Simulation summary

Task: estimate the MGGAC result for FeMn₃Mo₂ (space group R3̄m, rhombohedral).
Answer: total magnetic moment per atom 1.37 μB/atom

Task: estimate the r2SCAN+rVV10 result for Ni₅Cr (space group P4/mmm, tetragonal) (remark: doubtful).
Answer: total magnetic moment per atom 0.57 μB/atom

Q: What does DFT (PBEsol) give for the (100) facet of Sn₂Co₂Ca (space group I4/mmm, tetragonal) (4.2 Å film)?
A: The total magnetic moment per atom is 0.34 μB/atom.

Task: estimate the AM05 result for a (101)-oriented slab of Al₅Cu₂ (about 8 Å thick, with Co for the outermost Cu).
Answer: total magnetic moment per atom 0.08 μB/atom

Q: What does DFT (r2SCAN) give for V6Co5Ir (space group Immm)?
A: The total magnetic moment per atom is 0.96 μB/atom.

Q: What does hybrid DFT (HSE06) give for the (110) facet of Ni₄PtFe₄Mn (space group P4mm, tetragonal) (3.6 Å film)?
A: The total magnetic moment per atom is 2.09 μB/atom.

Q: What does HSE12s give for the (110) facet of Fe₄Ge (space group I4/m, tetragonal) (13.1 Å film)?
A: The total magnetic moment per atom is 2.44 μB/atom.

Q: What does DFT (PBEsol) give for V₂GeO₆ (space group C2/m, monoclinic)?
A: The total magnetic moment per atom is 0.22 μB/atom.